Computed values

| Formula | Space group | Functional | Result |
|---|---|---|---|
| melilite-type Eu₂MgSi₂O₇ | - | r²SCAN | mean phonon frequency 420 cm-1; Debye temperature of the mean phonon frequency 807 K; widest phonon gap 184 cm-1; zero point energy 78.2 meV/atom; isochoric specific heat at 298 K 0.425 J/(g K) |
| tetragonal Ir₅Sn₇ | I4mm | r²SCAN | mean phonon frequency (Ir) 115 cm-1; mean phonon frequency (Sn) 142 cm-1 |